{"compound": "low-density a-InGaZnO4 model with ρ = 5.24 g·cm⁻³", "system": "In atom (bonded to 4 O; 3.96 Å from the defect) at an O vacancy (charge +2; the missing O was bonded to 1 In, 1 Ga and 1 Zn; nearest metals Zn at 1.8 Å, In at 2.3 Å, Ga at 2.5 Å, Ga at 3.5 Å and In at 4.0 Å)", "method": "HSE06 on r2SCAN geometries", "remark": "such values missed their lab check, which had only other elements; a learned potential made the glass; includes a lasting rearrangement of the glass", "indium-115 quadrupolar coupling C_Q [MHz]": -157}
{"compound": "amorphous InGaO_x (In/Ga = 2/1)", "system": "In atom (bonded to 6 O at 2.08 to 2.45 Å), pristine, quenched model 7", "method": "LAK on r2SCAN geometries", "remark": "such values missed their lab check, which had only other elements; a learned potential made the glass", "indium-115 quadrupolar coupling C_Q [MHz]": 172}
{"compound": "amorphous In-Zn oxide (In:Zn = 5:1)", "system": "In atom (bonded to 5 O; 3.63 Å from the defect) at interstitial H (charge -1; as H on metal; nearest metals In at 1.8 Å, In at 2.3 Å, In at 2.5 Å, In at 3.1 Å and In at 3.1 Å)", "method": "LAK on r2SCAN geometries", "remark": "such values missed their lab check, which had only other elements; a learned potential made the glass; usually not the lowest form at this charge; includes a lasting rearrangement of the glass", "indium-115 quadrupolar coupling C_Q [MHz]": -178}
{"compound": "amorphous 2:3:1 indium-gallium-zinc oxide", "system": "In atom (bonded to 5 O at 2.09 to 2.17 Å), pristine, quenched model 8", "method": "LAK on r2SCAN geometries", "remark": "such values missed their lab check, which had only other elements; a learned potential made the glass", "indium-115 quadrupolar coupling C_Q [MHz]": 120}
{"compound": "amorphous 3:2:1 indium-gallium-zinc oxide", "system": "In atom (bonded to 5 O; 2.68 Å from the defect) at interstitial H (charge -1; as H on metal; nearest metals In at 1.9 Å, In at 2.2 Å, In at 2.7 Å, In at 2.8 Å and Ga at 2.9 Å)", "method": "r2SCAN", "remark": "such values missed their lab check, which had only other elements; a learned potential made the glass; usually not the lowest form at this charge", "indium-115 quadrupolar coupling C_Q [MHz]": 270, "electric field gradient asymmetry parameter": 0.29}
{"compound": "amorphous 3:1:1 indium-gallium-zinc oxide", "system": "In atom (bonded to 5 O; 3.11 Å from the defect) at an O vacancy (charge +2; the missing O was bonded to 2 In and 1 Ga; nearest metals Ga at 2.1 Å, In at 2.2 Å, In at 2.3 Å, In at 3.1 Å and Zn at 3.4 Å)", "method": "LAK on r2SCAN geometries", "remark": "such values missed their lab check, which had only other elements; a learned potential made the glass", "indium-115 quadrupolar coupling C_Q [MHz]": -126}
{"compound": "amorphous In-Zn oxide (In:Zn = 2:1)", "system": "In atom (bonded to 6 O; 2.97 Å from the defect) at interstitial H (charge -1; as H on metal; nearest metals In at 1.9 Å, In at 2.0 Å, Zn at 2.5 Å, Zn at 2.8 Å and In at 3.0 Å)", "method": "LAK on r2SCAN geometries", "remark": "such values missed their lab check, which had only other elements; a learned potential made the glass; usually not the lowest form at this charge", "indium-115 quadrupolar coupling C_Q [MHz]": 200}
{"compound": "amorphous InGaO_x (In/Ga = 1/1)", "system": "In atom (bonded to 5 O at 2.01 to 2.45 Å), pristine, quenched model 7", "method": "LAK on r2SCAN geometries", "remark": "such values missed their lab check, which had only other elements; a learned potential made the glass", "indium-115 quadrupolar coupling C_Q [MHz]": -276}
{"compound": "amorphous InZnO_x (In/Zn = 1/1)", "system": "In atom (bonded to 5 O; 2.51 Å from the defect) at an O vacancy with one H 4.2 Å away (charge +1; as H on metal; the missing O was bonded to 3 In and 1 Zn; the metals nearest to the vacant site are In at 2.0 Å, In at 2.3 Å, In at 2.5 Å, Zn at 2.6 Å and Zn at 2.6 Å)", "method": "r2SCAN", "remark": "such values missed their lab check, which had only other elements; a learned potential made the glass", "indium-115 quadrupolar coupling C_Q [MHz]": 198, "electric field gradient asymmetry parameter": 0.74}
{"compound": "amorphous In-Zn oxide (In:Zn = 1:2)", "system": "In atom (bonded to 5 O; 4.00 Å from the defect) at interstitial H (charge -1; as H on metal; nearest metals Zn at 1.6 Å, Zn at 1.7 Å, In at 2.8 Å, Zn at 2.8 Å and Zn at 3.3 Å)", "method": "LAK on r2SCAN geometries", "remark": "such values missed their lab check, which had only other elements; a learned potential made the glass; usually not the lowest form at this charge", "indium-115 quadrupolar coupling C_Q [MHz]": -109}
{"compound": "amorphous InGaO_x (In/Ga = 3/1)", "system": "In atom (bonded to 5 O at 2.00 to 2.23 Å), pristine, quenched model 6", "method": "LAK on r2SCAN geometries", "remark": "such values missed their lab check, which had only other elements; a learned potential made the glass", "indium-115 quadrupolar coupling C_Q [MHz]": 240}
{"compound": "amorphous form of In2O3", "system": "In atom (bonded to 6 O; 2.65 Å from the defect) at interstitial H (charge +1; as a hydroxyl; nearest metals In at 2.5 Å, In at 2.6 Å, In at 2.6 Å, In at 3.0 Å and In at 3.4 Å)", "method": "r2SCAN", "remark": "such values missed their lab check, which had only other elements; a learned potential made the glass", "indium-115 quadrupolar coupling C_Q [MHz]": -119, "electric field gradient asymmetry parameter": 0.78}
{"compound": "amorphous 5:1:6 indium-gallium-zinc oxide", "system": "In atom (bonded to 6 O; 3.55 Å from the defect) at an O vacancy with one H 2.0 Å away (charge -1; as H on metal; the missing O was bonded to 1 In, 1 Ga and 1 Zn; the metals nearest to the vacant site are Zn at 1.6 Å, Ga at 1.7 Å, In at 2.3 Å, Zn at 3.4 Å and In at 3.4 Å)", "method": "HSE06 on r2SCAN geometries", "remark": "such values missed their lab check, which had only other elements; a learned potential made the glass; it may ionize in a larger cell; metals trap two of the electrons, and in HSE06 such forms are almost never as stable as charge +1", "indium-115 quadrupolar coupling C_Q [MHz]": -319}
{"compound": "amorphous 2:1:3 indium-gallium-zinc oxide", "system": "In atom (bonded to 6 O; 3.99 Å from the defect) at interstitial H (charge -1; as H on metal; nearest metals Zn at 1.6 Å, Zn at 1.7 Å, Ga at 2.5 Å, Zn at 2.5 Å and Ga at 3.0 Å)", "method": "r2SCAN", "remark": "such values missed their lab check, which had only other elements; a learned potential made the glass; usually not the lowest form at this charge", "indium-115 quadrupolar coupling C_Q [MHz]": -196, "electric field gradient asymmetry parameter": 0.36}
{"compound": "amorphous In-Ga-Zn oxide (In:Ga:Zn = 5:1:3)", "system": "In atom (bonded to 5 O at 2.00 to 2.20 Å), defect-free, quenched sample 6", "method": "LAK on r2SCAN geometries", "remark": "such values missed their lab check, which had only other elements; a learned potential made the glass", "indium-115 quadrupolar coupling C_Q [MHz]": -190}
{"compound": "amorphous 10:1:1 indium-gallium-zinc oxide", "system": "In atom (bonded to 6 O; 3.37 Å from the defect) at an O vacancy holding one H (charge +1; as H on metal; the missing O was bonded to 4 In; nearest metals In at 2.1 Å, In at 2.1 Å, In at 2.5 Å, In at 2.9 Å and Zn at 3.7 Å)", "method": "LAK on r2SCAN geometries", "remark": "such values missed their lab check, which had only other elements; a learned potential made the glass", "indium-115 quadrupolar coupling C_Q [MHz]": -202}
{"compound": "amorphous InGaO_x (In/Ga = 1/2)", "system": "In atom (bonded to 5 O; 3.91 Å from the defect) at interstitial H (charge +1; as a hydroxyl; nearest metals Ga at 2.4 Å, In at 2.8 Å, Ga at 2.8 Å, In at 3.0 Å and Ga at 3.1 Å)", "method": "r2SCAN", "remark": "such values missed their lab check, which had only other elements; a learned potential made the glass; the sign means little, as η is near 1", "indium-115 quadrupolar coupling C_Q [MHz]": -191, "electric field gradient asymmetry parameter": 0.95}
{"compound": "amorphous 3:1:2 indium-gallium-zinc oxide", "system": "In atom (bonded to 6 O; 3.72 Å from the defect) at an O vacancy with one H 2.3 Å away (charge -1; as H on metal; the missing O was bonded to 3 In and 1 Ga; the metals nearest to the vacant site are Ga at 1.8 Å, In at 2.1 Å, In at 2.3 Å, In at 2.7 Å and Zn at 3.0 Å)", "method": "HSE06 on r2SCAN geometries", "remark": "such values missed their lab check, which had only other elements; a learned potential made the glass; the structure isn't a minimum in HSE06; it may ionize in a larger cell; metals trap two of the electrons, and in HSE06 such forms are almost never as stable as charge +1", "indium-115 quadrupolar coupling C_Q [MHz]": -312}
{"compound": "amorphous 2:1:2 indium-gallium-zinc oxide", "system": "In atom (bonded to 5 O; 3.68 Å from the defect) at an O vacancy holding one H (charge -1; as H on metal; the missing O was bonded to 2 In and 1 Ga; nearest metals Ga at 1.6 Å, In at 1.6 Å, In at 2.8 Å, Ga at 3.2 Å and Zn at 3.5 Å)", "method": "r2SCAN", "remark": "such values missed their lab check, which had only other elements; a learned potential made the glass; it may ionize in a larger cell; metals trap two of the electrons, and in HSE06 such forms are almost never as stable as charge +1", "indium-115 quadrupolar coupling C_Q [MHz]": -382, "electric field gradient asymmetry parameter": 0.15}